Computed values

CsSr2Cr2F11 [#139] by r2SCAN+U => effective mass of conduction electrons within the a–b plane 8.4 m₀, electron effective mass along [001] 2.8 m₀
KPmTe4 [#125] by r2SCAN+rVV10 => effective mass of conduction electrons within the a–b plane 0.37 m₀, electron effective mass along [001] 6.8 m₀
ordered Ba0.5Ca0.5Te [#141] by r2SCAN+rVV10 => effective mass of conduction electrons within the a–b plane 0.37 m₀, electron effective mass along [001] 0.49 m₀
Na4LiOsO6 [C2/m] by r2SCAN => effective mass of electrons at an angle of 20° to the crystallographic a axis 2.7 m₀, electron mass 20° off the ab-plane normal 5.8 m₀, electron m* (∥ b) 35 m₀
NaNpO2(AsO4) [#2] by r2SCAN => electron effective mass m_e* at 11° to [011] 2.8 m₀, electron effective mass m_e* at 23° to [1−11] 4.7 m₀, m_e* (17° from a*) 9.9 m₀
Ca4MgSe5 [R-3m] by r2SCAN+rVV10 => effective mass of conduction electrons within the a–b plane 0.42 m₀, electron effective mass along [001] 0.54 m₀
FrFeF6 [#166] by r2SCAN+U => effective mass of conduction electrons within the a–b plane 23 m₀, electron effective mass along [001] 47 m₀
Be(NH3)2F2 [P21/c] by r2SCAN+rVV10 => electron m* (∥ b) 0.56 m₀, m_e* perpendicular to that axis 0.57 m₀